tetragonal LaYZn₂As₂O₂ (P4mm), vacancy on the O sublattice (V_O), growth conditions most conducive to defect formation / r2SCAN with HSE06 band edges (remark: further charges may be stable) / formation energy ΔEf with the Fermi level at the center of the bandgap: 1.58 eV
monoclinic Cd₂Si₂AsP₃ (C2), Cr dopant on a Cd site (Cr_Cd), growth conditions most conducive to defect formation / r2SCAN with HSE06 band edges / formation energy ΔEf with the Fermi level at the center of the bandgap: 0.82 eV